First-principles data

* indium gallium zinc oxide (P2/m, No. 10), N_O, with an ordered cation distribution, O site with local environment 3 In + 1 Zn, mean neighbour distance 2.12 Å, net spin moment 1 μB when the charge is +4 and 2 μB when it is +3, in a metastable geometry when it is +3: DD-r²SCAN (remark: it has rearranged away from the named sites; one charge is never the lowest (negative U); an unsure charge correction; such barriers missed their lab check, and real ones can be far lower) Eb,p (classical, CC diagram, q = +3 before capture) 0.82 eV
* GaMe3 adsorbed on α-cristobalite SiO2(101) with 4.9 Si-CH3 per nm², coverage 0.61 per nm², intact: ωB97M-V//r²SCAN+rVV10 (remark: not checked against measurements) adsorption energy E_ads (negative = exothermic) -0.45 eV
* the gas-phase reaction HfI4 + cyclo[OSiH2OSiH2] → Hf(OSiH2OSiH2I)I3, second reactant: a molecular model of a siloxane ring of two Si; surface modeled: silica: PW6B95-D3(BJ)//ωB97X-D3(BJ) (remark: not checked against measurements; the new group bends back onto the metal, which a surface may not allow; the bond is only partly broken in the product) reaction enthalpy ΔHr (298 K) -126.4 kJ mol⁻¹
* atomic H adsorbed on Mo(110) precovered with 1.7 PhEt per nm², 1.75 nm² cell, PhEt: ethylbenzene: r²SCAN+rVV10//rev-vdW-DF2 (remark: the same calculation in rev-vdW-DF2 missed its lab check on clean surfaces; the search may have missed a lower arrangement of the layer; the clean surface's cell may differ in width) ΔΔE_ads vs. clean surface (positive = weaker binding) 0.01 eV
* gas-phase dissociation TiF3(NMe2) → TiF3 + NMe2: r²SCAN-D4//ωB97X-D3(BJ) (remark: not checked against measurements) energy required to break the bond at T = 0 K 3.27 eV
* W(110) + 3.5 F nm⁻² (terrace), etch step *WOF + *F → WOF2(g) (the W is an adatom, and takes F from the terrace), surface area of 1.13 nm² per cell: transition-state theory on r²SCAN+rVV10 (remark: not checked against measurements; the products lie above the transition state) decimal logarithm of the rate constant for surmounting the barrier (s⁻¹) at T = 25 °C 0.4, decimal logarithm of the rate constant for surmounting the barrier (s⁻¹) at T = 250 °C 5.8, decimal logarithm of the rate constant for surmounting the barrier (s⁻¹) at T = 600 °C 8.6
* wurtzite gallium mononitride (P6_3mc, No. 186), H_i-Fe_Ga pair, charge 0, spin 2, about Cs symmetry, nucleus: Fe with 1 H at 1.87 Å and 3 N at 1.93 to 1.94 Å, part of the defect and with the most spin: DD-PBE0 on HSE06 geometries (remark: transition-metal guests' couplings missed their lab check; the orbital term is left out, and may be large) A_iso(⁵⁷Fe) -16.6 MHz, ⁵⁷Fe dipolar hyperfine parameter A_dip (A∥ = A_iso + 2A_dip) -4.81 MHz
* wurtzite GaN co-doped with Be (8.33% of cation sites) and Zr (8.33% of cation sites), no applied stress, one SQS realization with cell contents Ga40Be4Zr4N48: r²SCAN+rVV10 (remark: not checked against measurements) open-circuit longitudinal sound velocity along the c axis 7.77 km s⁻¹